crystal	space group	case	theory	remark	formation energy [eV]
trigonal Cd5 S7 Se1 Zn3	P3m1	neutral point defect V_Cd (site 3 of 5), 48-atom simulation cell, with respect to the elemental phases	MACE-MPA-0 (machine-learned potential)	-	2.98
rhombohedral cadmium zinc telluride Cd₃Zn₅Te₈	R3m	neutral point defect V_Te (site 2 of 8), 48-atom simulation cell, with respect to the elemental phases	GGA-PBEsol	-	2.73
orthorhombic barium strontium silicide BaSrSi	Pnma	neutral point defect V_Sr, 24-atom simulation cell, with respect to the elemental phases	SOGGA11	doubtful: it includes the strain energy of another functional's geometry	1.83
InGa6P3As4	P1	neutral Ga vacancy (site 6 of 6), 28-atom cell, from the pure elements	HSE06	doubtful: it includes the strain energy of another functional's geometry	4.68
Rh2PtAl	I-4m2	neutral Rh vacancy (site 2 of 2), 32-atom cell, from the pure elements	rev-vdW-DF2	doubtful: it includes the strain energy of another functional's geometry	0.73
triclinic Hf1 S4 Se4 Zr3	P1	neutral point defect Seᵢ, 24-atom simulation cell, with respect to the elemental phases	vdW-DF	doubtful: it includes the strain energy of another functional's geometry	2.78
tetragonal Zn-Ga compound Zn₂Ga	I4/mmm	neutral point defect Nᵢ, in the gallium-rich limit, using a cell of 27 atoms	LDA	doubtful: it includes the strain energy of another functional's geometry	1.21
scheelite ScVO₄	-	neutral point defect Vac_V, 24-atom simulation cell, with respect to the elemental phases	r²SCAN	-	15.79